DFT results

1. W2MoS4Te2, neutral Mo antisite on the Te site (Mo_Te) (next to 1 Mo and 2 W) in a sheet, 27 atoms/cell: r2SCAN meta-GGA (remark: doubtful) VBM depth below vacuum 4.23 eV
2. CrIr (space group P-6m2), (11-20) surface, 6.6 Å film: r2SCAN meta-GGA (remark: doubtful: the cells may be in different spin or electronic states, so their differences needn't come from the stated change) workfunction 4.65 eV
3. Sb2S3 (space group P21/c), sheet, 4 layers: HISS electron affinity 3.71 eV
4. tetragonal LaSn2O6 (space group I-42m): LDA+U calculated band gap 0.00 eV
5. τ-manganese aluminum, Ir on the Mn site (Ir_Mn), sublattice concentration 1/16: HSE06 hybrid DFT density of states within about 0.4 eV of the Fermi energy 0.355 states/eV per atom, DOS spin polarization near E_F -41.65 %, net magnetic moment of the simulation cell (spin only) 54.59 μ_B, largest atomic spin magnetic moment 4.026 μ_B
6. trigonal In2Ga6Se7S (space group P3m1), neutral Ga antisite on the In site (Ga_In) (site 1 of 2), 48 atoms/cell: HSE06+D3(BJ) calculated max. energy gap near E_F 1.577 eV, calculated HOMO-LUMO gap 1.577 eV
7. tetragonal Ta3Ge2 (space group P4/mbm): GGA-PBEsol formation enthalpy -0.35 eV atom⁻¹
8. orthorhombic technetium tribromide (space group Pmmn), neutral vacancy on the Tc sublattice (V_Tc), Br-rich limit, 32-atom supercell: DFT-LDA (remark: doubtful: it includes the strain energy of another functional's geometry) E_form -1.69 eV
9. tetragonal ordered Sn0.125Si0.875 (space group I-42m), Ga on the Sn site (Ga_Sn), sublattice concentration 1/4: WC (remark: doubtful: it includes the strain energy of another functional's geometry) ΔE_sub 0.19 eV
10. (001) orthorhombic SrMgAu surface (space group Pnma), 4.5 Å slab: MS1 (remark: doubtful: it includes the strain energy of another functional's geometry) surface formation energy 0.60 J/m2
11. scheelite-type yttrium orthovanadate: HSE06 hybrid DFT formation enthalpy -3.12 eV atom⁻¹
12. zinc-blende indium phosphide (space group F-43m), neutral vacancy on the P sublattice (V_P), 32 atoms/cell: r2SCAN meta-GGA (remark: doubtful) net magnetic moment of the simulation cell (spin only) 0.333 μ_B, largest atomic spin magnetic moment 0.015 μ_B
13. hexagonal Mg4Ir2GeSi (space group P-6m2): HSE06 hybrid DFT (remark: doubtful: it includes the strain energy of another functional's geometry) formation enthalpy -0.61 eV atom⁻¹
14. InGa4As4Sb (space group Imm2), (100) surface, 4.1 Å film: r2SCAN meta-GGA calculated minimum direct band gap 1.275 eV
15. orthorhombic Ru3NiAl6 (space group Amm2): GGA-PBEsol density of states within about 0.2 eV of the Fermi energy 0.370 states/eV per atom, arithmetic mean of the Voigt and Reuss shear moduli 88.90 GPa, isotropic Young's modulus in the Voigt–Reuss–Hill (VRH) scheme 228.8 GPa, Hill-averaged Poisson ratio 0.287, aggregate compressional wave velocity V_P 6.742 km/s, speed of sound (shear waves, polycrystal) 3.684 km/s
16. monoclinic W3Mo2Ge2Si8 (space group C2/m), In on the Ge site (In_Ge), sublattice concentration 1/6: r2SCAN meta-GGA ΔE_sub 1.55 eV
17. (100) tetragonal CaRuCoSi2 surface (space group I-4m2), 8.0 Å slab: GGA-PBEsol surface formation energy 2.08 J/m2
18. tetragonal RbKNa2Se2 (space group P4mm): HSE06 hybrid DFT (remark: doubtful) hole conductivity effective mass (directional harmonic mean) 1.249 m_e
19. (110) cubic Y2ZnAl surface (space group Fm-3m), 7.5 Å slab: r2SCAN meta-GGA workfunction 3.73 eV
20. hexagonal Hf2Zr3Sb3 (space group P63/mcm): HISS density of states within about 0.4 eV of the Fermi energy 0.662 states/eV per atom
21. triclinic In4GaBAs6 (space group P1), Ge on the B site (Ge_B), sublattice concentration 1/4: r2SCAN+D3(BJ)-ATM (remark: doubtful: it includes the strain energy of another functional's geometry) ΔE_sub -1.59 eV
22. orthorhombic ordered Si0.5Ge0.125Sn0.375 (space group Pmm2), Ga on the Si site (Ga_Si) (site 3 of 3), sublattice concentration 1/16: optPBE-vdW (remark: doubtful: it includes the strain energy of another functional's geometry) ΔE_sub -0.14 eV
23. MnCr2GeS6 (space group R3), Se substituting for S (site 2 of 2), 1 in 18: GGA-PBEsol density of states within about 0.4 eV of the Fermi energy 0.475 states/eV per atom, DOS spin polarization near E_F -54.80 %, net magnetic moment of the simulation cell (spin only) 21.22 μ_B, largest atomic spin magnetic moment 2.473 μ_B
24. tetragonal Fe2PtNi (space group I4/mmm): PBEsol+SOC density of states within about 0.2 eV of the Fermi energy 0.661 states/eV per atom, largest atomic spin magnetic moment 2.748 μ_B, highest atom-resolved orbital moment m_L in absolute value 0.072 μ_B
25. orthorhombic Ir5RhCo10 (space group C222): GGA-PBEsol net spin moment 0.84 μ_B/atom
26. rhombohedral BaSrPtZn (space group R3m): r2SCAN meta-GGA (remark: doubtful) mean magnitude of the group velocity on the Fermi surface 3.404 10⁵ m/s
27. (100) monoclinic Co2Ge3O8 surface (space group C2/m), 14.3 Å slab: HSE12s net spin moment 0.46 μ_B/atom
28. orthorhombic Ga2GeO5 (space group Pnnm), vanadium on the Ge site, sublattice concentration 1/4: HSE06 hybrid DFT (remark: doubtful: differences from other cells or methods may come from unequal k-meshes, smearings or other settings) largest atomic spin magnetic moment 0.797 μ_B
29. (110) tetragonal V3Mo2Ru surface (space group P4/mmm), 8.5 Å slab: HSE06 hybrid DFT (remark: doubtful: it includes the strain energy of another functional's geometry) surface formation energy 3.11 J/m2
30. tetragonal MgTiRh4Zn2 (space group P4/mmm), Cd on the Zn site (Cd_Zn) (site 1 of 2), sublattice concentration 1/8: WC (remark: doubtful: it includes the strain energy of another functional's geometry) ΔE_sub 1.11 eV
31. tetragonal YScInN3 (space group P4/nmm): PET-OMAD-S+D3(BJ) (machine-learned potential) arithmetic mean of the Voigt and Reuss shear moduli 121.2 GPa, isotropic Young's modulus in the Voigt–Reuss–Hill (VRH) scheme 298.7 GPa, elastic stiffness coefficient c11 356.7 GPa, elastic stiffness coefficient c12 85.37 GPa, elastic stiffness coefficient c13 109.2 GPa, elastic stiffness coefficient c33 351.6 GPa
32. (110) orthorhombic Nb2W2Mo surface (space group Fmm2), 9.1 Å slab: HISS (remark: doubtful: it includes the strain energy of another functional's geometry) surface formation energy 3.48 J/m2